{"compound": "PbHg2", "space_group": "P6/mmm", "method": "DFT (LDA)", "DOS near EF (about ±0.2 eV) [states/eV per atom]": 0.326, "average electron speed at the Fermi level [10⁵ m/s]": 11.44}
{"compound": "WMoNSi", "space_group": "Pmm2", "system": "keeping the WMoCSi lattice", "method": "vdW-DF2", "calculated VBM–CBM gap [eV]": 0.00}